{"formula": "hexagonal As1 Pt2 Sb1", "sg": "P-6m2", "case": "+1% biaxial strain in the (0001) plane", "xc": "DFT (r2SCAN)", "remark": "doubtful: the average over energy may be far from the value at the Fermi level itself, and can even change the other way", "density of states within about 0.2 eV of the Fermi energy [states/eV per atom]": 0.435}
{"formula": "monoclinic Ge3 O8 Si1", "sg": "C2", "xc": "DFT (PBEsol)", "hole effective mass (harmonic mean over directions) [m0]": 2.748}